Calculated properties

Q: What does revPBE give for RuNiGe4 [No. 166]?
A: The density of electronic states g(E) within roughly 0.4 eV on either side of the Fermi level is 0.484 states/eV per atom.

Q: What does DFT (LDA) give for NbW4 [No. 166]?
A: The density of electronic states g(E) within roughly 0.4 eV on either side of the Fermi level is 0.427 states/eV per atom.

Task: estimate the DFT (r2SCAN) result for Zn incorporated on the Cu sublattice (Zn_Cu) (site 1 of 3) in RhCuAl2 [No. 25] (on 1 of 6 sublattice sites).
Answer: density of electronic states g(E) within roughly 0.4 eV on either side of the Fermi level 0.292 states/eV per atom

Task: estimate the DFT-PBE result for HfNbS4 [No. 164].
Answer: density of electronic states g(E) within roughly 0.4 eV on either side of the Fermi level 0.349 states/eV per atom

Q: What does DFT (LDA) give for W incorporated on the Ir sublattice (W_Ir) in rutile iridium oxide (on 1 of 8 sublattice sites)?
A: The density of electronic states g(E) within roughly 0.4 eV on either side of the Fermi level is 0.459 states/eV per atom.

Task: estimate the DFT (r2SCAN) result for Ti7WC4 [No. 160] (remark: doubtful: the average over energy may be far from the value at the Fermi level itself, and can even change the other way).
Answer: density of electronic states g(E) within roughly 0.4 eV on either side of the Fermi level 0.585 states/eV per atom

Task: estimate the DFT (r2SCAN) result for neutral Cu on the Y site (Cu_Y) in CsCl-type YCu (periodic cell with 32 atoms).
Answer: density of electronic states g(E) within roughly 0.4 eV on either side of the Fermi level 0.648 states/eV per atom

Q: What does DFT (r2SCAN) give for In4Te3 [R-3m] (remark: doubtful)?
A: The density of electronic states g(E) within roughly 0.4 eV on either side of the Fermi level is 0.429 states/eV per atom.

Q: What does DFT-PBEsol give for Au substituting for Ni in Ni3C [R-3c] (1 in 24)?
A: The density of electronic states g(E) within roughly 0.4 eV on either side of the Fermi level is 0.569 states/eV per atom.

Task: estimate the DFT-PBEsol result for a neutral Pd vacancy in PdAu [R-3m] (32-atom cell) (remark: doubtful).
Answer: density of electronic states g(E) within roughly 0.4 eV on either side of the Fermi level 0.673 states/eV per atom

Q: What does DFT-PBE give for a neutral vacancy on the N sublattice (V_N) (site 2 of 2) in delta-molybdenum mononitride [No. 186] (periodic cell with 32 atoms)?
A: The density of electronic states g(E) within roughly 0.4 eV on either side of the Fermi level is 0.442 states/eV per atom.

Task: estimate the DFT-PBEsol result for a Li substitutional (Li_Cu) in copper (on 1 of 27 sublattice sites) (remark: doubtful: the k-mesh, or the interpolation on it, may be too coarse).
Answer: density of electronic states g(E) within roughly 0.4 eV on either side of the Fermi level 0.300 states/eV per atom

Q: What does AM05 give for Bi incorporated on the Sb sublattice (Bi_Sb) in geversite (platinum diantimonide) (dopant: Bi, 12.5%)?
A: The density of electronic states g(E) within roughly 0.4 eV on either side of the Fermi level is 0.215 states/eV per atom.

Q: What does DFT (LDA) give for a neutral Cd vacancy (next to 10 Cd and 2 Sn) in Cd5Sn [R32] (24-atom cell) (remark: doubtful)?
A: The density of electronic states g(E) within roughly 0.4 eV on either side of the Fermi level is 0.354 states/eV per atom.

Q: What does DFT-PBE give for a neutral vacancy on the Li sublattice (V_Li) in LiYAlSi2 [No. 44] (periodic cell with 35 atoms)?
A: The density of electronic states g(E) within roughly 0.4 eV on either side of the Fermi level is 0.485 states/eV per atom.

Task: estimate the DFT-PBEsol result for O incorporated on the N sublattice (O_N) (next to 6 Ti) in ordered Zr0.4Ti0.6N [No. 166] (dopant: O, 5%).
Answer: density of electronic states g(E) within roughly 0.4 eV on either side of the Fermi level 0.377 states/eV per atom

Q: What does r2SCAN+D3(BJ) give for As incorporated on the Se sublattice (As_Se) (next to 2 Hf and 1 Ta) in HfZrTa2Se8 [No. 10] (dopant: As, 12.5%)?
A: The density of electronic states g(E) within roughly 0.4 eV on either side of the Fermi level is 0.302 states/eV per atom.

Q: What does SCAN give for Sc incorporated on the Zr sublattice (Sc_Zr) in ZrNi2 [No. 227] (dopant: Sc, 25%)?
A: The density of electronic states g(E) within roughly 0.4 eV on either side of the Fermi level is 0.788 states/eV per atom.

Task: estimate the WC result for Ga incorporated on the Si sublattice (Ga_Si) in BaAlSi [No. 187] (dopant: Ga, 25%).
Answer: density of electronic states g(E) within roughly 0.4 eV on either side of the Fermi level 0.545 states/eV per atom

Task: estimate the DFT-PBE result for GaAlNAs [No. 160].
Answer: density of electronic states g(E) within roughly 0.4 eV on either side of the Fermi level 0.143 states/eV per atom

Q: What does DFT-PBE give for As incorporated on the S sublattice (As_S) (4-fold site) in hexagonal copper(II) sulfide (dopant: As, 16.7%)?
A: The density of electronic states g(E) within roughly 0.4 eV on either side of the Fermi level is 0.354 states/eV per atom.

Task: estimate the DFT (r2SCAN) result for Ti2Nb2CN3 [I4/mmm].
Answer: density of electronic states g(E) within roughly 0.4 eV on either side of the Fermi level 0.410 states/eV per atom

Task: estimate the GFN1-xTB (tight binding) result for As substituting for S (next to 3 Mo) in MoZrS4 [P-6m2] (1 in 16) (remark: doubtful: it relaxed to a cell whose proportions differ from the given one's by over 8%).
Answer: density of electronic states g(E) within roughly 0.4 eV on either side of the Fermi level 0.573 states/eV per atom

Task: estimate the DFT-PBE result for In incorporated on the Sn sublattice (In_Sn) (site 3 of 3) in AuCu5Sn6 [No. 164] (dopant: In, 16.7%).
Answer: density of electronic states g(E) within roughly 0.4 eV on either side of the Fermi level 0.360 states/eV per atom

Q: What does DFT-PBEsol give for B substituting for C (site 2 of 2) in TiMoCN [P3m1] (1 in 8)?
A: The density of electronic states g(E) within roughly 0.4 eV on either side of the Fermi level is 0.507 states/eV per atom.

Task: estimate the DFT-PBE result for Cu incorporated on the Ni sublattice (Cu_Ni) (next to 6 Al and 7 Ni) in Ni5Al3 [No. 65] (20% Cu-doped, -2% (001) epitaxial strain ({110} in tetragonal indexing)).
Answer: density of electronic states g(E) within roughly 0.4 eV on either side of the Fermi level 0.476 states/eV per atom

Q: What does rev-vdW-DF2 give for a neutral vacancy on the I sublattice (V_I) in CdI2-type iron(II) iodide (periodic cell with 24 atoms)?
A: The density of electronic states g(E) within roughly 0.4 eV on either side of the Fermi level is 0.783 states/eV per atom, the spin polarization near EF is -31.47 %, the M_tot per cell is 0.809 μB and the max. atomic spin moment ms is 3.347 μB.

Task: estimate the rev-vdW-DF2 result for Nb incorporated on the Ti sublattice (Nb_Ti) in TiMoSe4 [No. 187] (dopant: Nb, 25%).
Answer: density of electronic states g(E) within roughly 0.4 eV on either side of the Fermi level 0.371 states/eV per atom

Task: estimate the GFN1-xTB (tight binding) result for a 2D sheet of NbMoS4.
Answer: density of electronic states g(E) within roughly 0.4 eV on either side of the Fermi level 0.607 states/eV per atom

Task: estimate the DFT-PBE result for a neutral Mo vacancy in Mo2GaC MAX phase [P63/mmc] (32-atom cell).
Answer: density of electronic states g(E) within roughly 0.4 eV on either side of the Fermi level 0.531 states/eV per atom

Q: What does r2SCAN+D4 give for a neutral Ba vacancy in Ba3N [P-31m] (24-atom cell)?
A: The density of electronic states g(E) within roughly 0.4 eV on either side of the Fermi level is 0.729 states/eV per atom.

Task: estimate the r2SCAN+D3(BJ)-ATM result for Sb substituting for Bi in Bi2Pd [I4/mmm] (under -1.2% of biaxial strain in the (001) plane, 1 in 18).
Answer: density of electronic states g(E) within roughly 0.4 eV on either side of the Fermi level 0.396 states/eV per atom